According to r²SCAN+rVV10, Tl3DyY2Se6 (C2/m) has a nearest neighbours (Dy–Se) of 2.86 Å, a nearest neighbours (Y–Se) of 2.87 Å and a nearest neighbours (Tl–Se) of 3.29 Å.
At the DFT (r2SCAN) level, YSc2Cu (Pnma) shows an energy of formation of -0.11 eV per atom.
At the r²SCAN+rVV10 level, Tl2SbI5 (C2/m) shows an energy above hull of 88 meV/atom, a cohesive energy of 2.32 eV/atom, a density of 5.59 g/cm³ and a formation energy with spin-orbit coupling of -0.421 eV/atom.
According to DFT (r2SCAN), NiPd3Al4 (#123) has an absorption of a small sphere in water (400 to 700 nm) of 30 μm²/μm³ and an absorption of a small sphere in water (700 to 1350 nm) of 2.8 μm²/μm³.
At the r²SCAN+rVV10 shifted to the HSE06 gap level, C15H18ClNO2 (#2) shows a refractive index at long wavelengths of 1.72, an electronic permittivity of 2.95, a refractive index at 589 nm of 1.75, a birefringence at long wavelengths of 0.292, a birefringence at 589 nm of 0.332 and a Abbe number of 28.
According to r²SCAN+rVV10, Ca2GaBr (#11) has a states at the Fermi level per eV per atom of its element (Ca 3d) of 0.16, a states at the Fermi level per eV per atom of its element (Ga 4s) of 0.010, a states at the Fermi level per eV per atom of its element (Ga 4p) of 0.11 and a states at the Fermi level per eV per atom of its element (Br 4p) of 0.009.
At the DFT (r2SCAN) level, CsNaRuF6 (P312) shows a site moments (Ru) of 1.20 μB and a site moments (F) of 0.06 μB.
At the DFT (r2SCAN) level, SrPd3Zn2 (#191) shows a nearest neighbours (Pd–Zn) of 2.56 Å and a nearest neighbours (Sr–Zn) of 3.27 Å.